First-principles data

B$_{3}$Sb$_{2}$As (Imm2, orthorhombic), (001)-plane biaxial strain: +0.75% | HSE06+D3(BJ) | calculated smallest direct gap: 1.922 eV
SiMo4Ge7 (Pm) | PET-OMAD-S (machine-learned potential) | shear modulus (Hill average): 109.6 GPa | Young's modulus (Hill average): 270.9 GPa | Poisson's ratio (Hill average): 0.235 | longitudinal speed of sound in a polycrystal: 6.160 km/s | transverse speed of sound in a polycrystal: 3.624 km/s | elastic Debye temperature: 482.1 K
MoNbTi$_{2}$O$_{8}$ (C2/m, monoclinic), -3% biaxial (010) strain at constant perpendicular cell length | PBEsol | magnetic moment: 0.14 μB per atom
PdNi (R-3m), +0.75% biaxial strain in the (0001) plane | PBE | volume: 13.5 Å³ per atom